First-principles data

## amorphous InGaZnO₄ (a-InGaZnO₄), In atom (neighbours O at 2.09, 2.12, 2.20 and 2.27 Å; H at 1.82 Å; nearest metal Zn at 3.02 Å; 1.82 Å from the defect) at interstitial H (charge -1; as H on metal; nearest metals In at 1.8 Å, In at 2.0 Å, Ga at 2.7 Å, Zn at 2.7 Å and Zn at 3.0 Å)
LAK on r2SCAN geometries results
remark: such values missed their lab check, which had only other elements; a learned potential made the glass; usually not the lowest form at this charge; includes a lasting rearrangement of the glass
quadrupole coupling C_Q of ¹¹⁵In: 242 MHz
field-gradient asymmetry η: 0.41

## amorphous In₂O₃ (a-In₂O₃), In atom (bonded to 6 O; 3.85 Å from the defect) at an O vacancy holding one H (charge +1; as H on metal; the missing O was bonded to 3 In; nearest metals In at 2.1 Å, In at 2.3 Å, In at 3.1 Å, In at 3.7 Å and In at 3.9 Å)
LAK on r2SCAN geometries results
remark: such values missed their lab check, which had only other elements; a learned potential made the glass; includes a lasting rearrangement of the glass
quadrupole coupling C_Q of ¹¹⁵In: 73 MHz

## non-crystalline In–Ga–Zn oxide with [In]:[Ga]:[Zn] = 2:1:1, In atom (bonded to 4 O; to 5 O without the defect; 2.22 Å from the defect) at an O vacancy (charge 0; the missing O was bonded to 3 In and 1 Zn; nearest metals Zn at 1.7 Å, In at 1.8 Å, In at 2.2 Å, In at 2.6 Å and Zn at 3.5 Å)
HSE06 on r2SCAN geometries results
remark: such values missed their lab check, which had only other elements; a learned potential made the glass
quadrupole coupling C_Q of ¹¹⁵In: -263 MHz

## non-crystalline In–Ga–Zn oxide with [In]:[Ga]:[Zn] = 5:1:6, In atom (bonded to 5 O; 3.61 Å from the defect) at an O vacancy holding two H (charge 0; as two H on metals; the missing O was bonded to 1 In and 3 Zn; nearest metals Zn at 1.9 Å, Zn at 1.9 Å, In at 2.1 Å, Zn at 2.2 Å and In at 3.6 Å)
LAK on r2SCAN geometries results
remark: such values missed their lab check, which had only other elements; a learned potential made the glass
quadrupole coupling C_Q of ¹¹⁵In: -196 MHz

## non-crystalline In–Ga–Zn oxide with [In]:[Ga]:[Zn] = 3:1:1, In atom (bonded to 6 O; 3.60 Å from the defect) at an O vacancy (charge +2; the missing O was bonded to 2 In and 2 Zn; nearest metals Zn at 2.2 Å, In at 2.4 Å, In at 2.5 Å, Zn at 2.7 Å and Ga at 3.4 Å)
LAK on r2SCAN geometries results
remark: such values missed their lab check, which had only other elements; a learned potential made the glass
quadrupole coupling C_Q of ¹¹⁵In: -112 MHz

## non-crystalline In–Ga–Zn oxide with [In]:[Ga]:[Zn] = 3:1:2, In atom (bonded to 5 O; 3.94 Å from the defect) at interstitial H (charge +1; as a hydroxyl; nearest metals Zn at 2.3 Å, Zn at 2.5 Å, Zn at 2.5 Å, In at 2.6 Å and In at 2.7 Å)
HSE06 on r2SCAN geometries results
remark: such values missed their lab check, which had only other elements; a learned potential made the glass
quadrupole coupling C_Q of ¹¹⁵In: 219 MHz

## amorphous In-Zn oxide (In:Zn = 1:3), In atom (bonded to 6 O; 3.72 Å from the defect) at an O vacancy holding one H (charge +1; as H on metal; the missing O was bonded to 4 Zn; nearest metals Zn at 1.7 Å, Zn at 2.0 Å, Zn at 2.4 Å, Zn at 2.6 Å and Zn at 3.4 Å)
LAK on r2SCAN geometries results
remark: such values missed their lab check, which had only other elements; a learned potential made the glass; includes a lasting rearrangement of the glass
quadrupole coupling C_Q of ¹¹⁵In: -127 MHz

## non-crystalline In–Ga–Zn oxide with [In]:[Ga]:[Zn] = 4:1:1, In atom (bonded to 5 O and 1 H; to 5 O without the defect; 2.21 Å from the defect) at an O vacancy holding two H (charge +2; as one H on metal and a hydroxyl; the missing O was bonded to 4 In; nearest metals In at 2.1 Å, In at 2.2 Å, In at 2.3 Å, In at 2.7 Å and In at 3.6 Å)
r2SCAN meta-GGA results
remark: such values missed their lab check, which had only other elements; a learned potential made the glass; includes a lasting rearrangement of the glass
quadrupole coupling C_Q of ¹¹⁵In: 284 MHz
field-gradient asymmetry η: 0.54

## non-crystalline In–Ga–Zn oxide with [In]:[Ga]:[Zn] = 10:1:1, In atom (bonded to 6 O; 3.53 Å from the defect) at interstitial H (charge +1; as a hydroxyl; nearest metals In at 2.5 Å, In at 2.6 Å, Zn at 2.8 Å, In at 3.1 Å and Ga at 3.3 Å)
HSE06 on r2SCAN geometries results
remark: such values missed their lab check, which had only other elements; a learned potential made the glass
quadrupole coupling C_Q of ¹¹⁵In: -235 MHz

## non-crystalline In–Ga–Zn oxide with [In]:[Ga]:[Zn] = 2:1:2, In atom (with a share of the trapped electrons; neighbours O at 2.08, 2.35, 2.35 and 2.48 Å; nearest metal In at 2.87 Å; 2.06 Å from the defect) at an O vacancy holding one H (charge -1; as H on metal; the missing O was bonded to 3 In; nearest metals In at 2.1 Å, In at 2.1 Å, In at 2.2 Å, Ga at 3.3 Å and In at 3.3 Å)
LAK on r2SCAN geometries results
remark: such values missed their lab check, which had only other elements; a learned potential made the glass; metals trap two of the electrons, and in HSE06 such forms are almost never as stable as charge +1
quadrupole coupling C_Q of ¹¹⁵In: -405 MHz
field-gradient asymmetry η: 0.30

## non-crystalline In–Ga–Zn oxide with [In]:[Ga]:[Zn] = 1:2:1, In atom (bonded to 6 O; 3.78 Å from the defect) at interstitial H (charge -1; as a hydroxyl; nearest metals Ga at 2.3 Å, In at 2.4 Å, Ga at 2.6 Å, Zn at 2.6 Å and In at 2.6 Å)
LAK on r2SCAN geometries results
remark: such values missed their lab check, which had only other elements; a learned potential made the glass; metals trap two of the electrons, and in HSE06 such forms are almost never as stable as charge +1; includes a lasting rearrangement of the glass
quadrupole coupling C_Q of ¹¹⁵In: 251 MHz

## amorphous In-Ga oxide (In:Ga = 3:1), In atom (bonded to 6 O at 2.07 to 2.38 Å), defect-free, quenched sample 2
r2SCAN meta-GGA results
remark: such values missed their lab check, which had only other elements; a learned potential made the glass
quadrupole coupling C_Q of ¹¹⁵In: 113 MHz
field-gradient asymmetry η: 0.13